Computed values

[HSE06 on r2SCAN geometries] InGaZnO₄ in a low-density amorphous state at 4.75 g/cm³, Ga atom (bonded to 4 O; 2.82 Å from the defect) at interstitial H (charge -1; as a hydroxyl; nearest metals Ga at 2.3 Å, Zn at 2.5 Å, Ga at 2.7 Å, Ga at 2.8 Å and Zn at 3.0 Å) (remark: such values missed their lab check; a learned potential made the glass; it may ionize in a larger cell; metals trap two of the electrons, and in HSE06 such forms are almost never as stable as charge +1; includes a lasting rearrangement of the glass): C_Q(⁷¹Ga) = -12.8 MHz